Ag2TiTeO6 (R3) by r2SCAN+rVV10 → bulk modulus 117 GPa
Ga5IrU (P4/mmm) by DFT (PBEsol) → shear modulus 80 GPa, Young's modulus 197 GPa
AgLa5Te4(201) surface (C2/m) by r2SCAN meta-GGA → surface energy 0.63 J/m²
AgCdGaTe3 (C2221), neutral Ag vacancy, Ag-rich by r2SCAN meta-GGA → formation energy 0.64 eV
NiAuSb2 (P-3m1) by r2SCAN meta-GGA → density 10.18 g/cm³, energy above competing phases 12 meV/atom, cohesive energy 3.43 eV/atom, states at Fermi level 0.40 per eV per atom
Zr5K4O12(10-11) surface (P-3m1) by r2SCAN meta-GGA → surface energy 0.96 J/m²
VZr15O32 (P1) by r2SCAN meta-GGA → volume 11.7 Å³ per atom
ZrSrSe3(101) surface (Pnma) by r2SCAN+rVV10 → surface energy 0.45 J/m²
Co2CaGe2 (I4/mmm) by r2SCAN meta-GGA (remark: the magnetic order is undecided) → largest atomic moment 0.55 μB, magnetisation 0.00 T, size of the spin polarisation at Fermi level 0.00 %, lead of parallel spins over the best other order -1 meV per magnetic atom
YHfN2 (R-3m), interstitial Be by r2SCAN meta-GGA → binding energy of one added Be atom -4.43 eV, volume that one added Be atom takes up 8.5 Å³, change of the cell's net moment with one Be atom added 0.00 μB
NdSmTe3 (Pnma), (100) surface by r2SCAN+rVV10 → surface energy 0.66 J/m²
Ti2ThO6 (C2/m) by r2SCAN meta-GGA → calculated band gap 3.44 eV
Al2MgGeN4 (Pmn21) by HSE06 hybrid DFT → magnetic moment 0.00 μB per atom
HgSrNa(001) surface (P4/nmm), sites: 2 by the study of adsorption in the RPA (on RPBE's orbitals and structures) → energy of CO on one atom less that at its best other site, in the RPA 0.03 eV
TaHoN2 (P63/mmc) by r2SCAN meta-GGA → formation energy -1.70 eV per atom
In2Bi (P63/mmc) by DFT-LDA → shear modulus 9 GPa, Young's modulus 27 GPa